Simulation summary

Ti₄V₂C₃N₃ [P3m1], Cᵢ×, 48-atom supercell, elemental reference states | DFT (r2SCAN) | formation energy E_f 5.5 eV
In2Ga3As4Sb [I-4m2], neutral Li interstitial, 30-atom cell, from the pure elements | DFT (PBEsol) | formation energy E_f -0.2 eV
Hf₄AuZnC₂ [P6̄m2], Vac_Hf× (site 1 of 2), 32-atom supercell, elemental reference states | hybrid DFT (HSE06) (remark: doubtful: it includes the strain energy of another functional's geometry) | formation energy E_f 5.1 eV
PdCuIn₄ [I422], Nᵢ×, 24-atom supercell, elemental reference states | DFT (PBEsol) | formation energy E_f 1.1 eV
Ga₃PAsSb [P1], Vac_P× (site 1 of 2), 24-atom supercell, elemental reference states | PET-MAD-S 1.6 (machine-learned potential) | formation energy E_f 3.6 eV
NaSO₂Br [P2₁/m], S_Br×, 30-atom supercell, elemental reference states | DFT (LDA) (remark: doubtful: it includes the strain energy of another functional's geometry) | formation energy E_f 2.2 eV
Ba₅Ga₂Al₃Sn [P6̄m2], Ga_Sn×, 44-atom supercell, elemental reference states | DFT (PBEsol) | formation energy E_f 1.3 eV
MgCd₂Zn₃Te₆ [Pmm2], Cd_Te× (site 3 of 6), 24-atom supercell, elemental reference states | AM05 (remark: doubtful: it includes the strain energy of another functional's geometry) | formation energy E_f 3.2 eV
Hf3S2SeTe3, neutral Se vacancy in a sheet, 36-atom cell, from the pure elements | SevenNet-0 (machine-learned potential) | formation energy E_f 3.0 eV
CsTe2O6 [Fd-3m], neutral O vacancy, 36-atom cell, from the pure elements | DFT (r2SCAN) (remark: doubtful) | formation energy E_f 1.1 eV
Rb₂NaInF₆ [Fm3̄m], Fᵢ×, 30-atom supercell, elemental reference states | r²SCAN+D3(BJ)-ATM (remark: doubtful: it includes the strain energy of another functional's geometry) | formation energy E_f 0.6 eV
V₅P₃N [P6₃/mcm], Oᵢ×, 36-atom supercell, elemental reference states | BEEF-vdW (remark: doubtful: it includes the strain energy of another functional's geometry) | formation energy E_f 2.4 eV
Ir₃Pt [I4/mmm], Vac_Ir× (site 2 of 2), 32-atom simulation cell, Pt-rich chemical potentials | TM | formation energy E_f 1.7 eV
RbKSe₅ [Cm], Rbᵢ×, 28-atom supercell, elemental reference states | r²SCAN+D3(BJ) | formation energy E_f -0.3 eV
Ba₂MgAg₃Sn₄ [P4̄m2], Vac_Ag× (5-fold site), 30-atom supercell, elemental reference states | DFT (PBEsol) | formation energy E_f 0.9 eV
CrAuSe₄ [P2/m], Vac_Se× (next to 2 Cr and 1 Se), 24-atom supercell, elemental reference states | BEEF-vdW (remark: doubtful: it includes the strain energy of another functional's geometry) | formation energy E_f 1.0 eV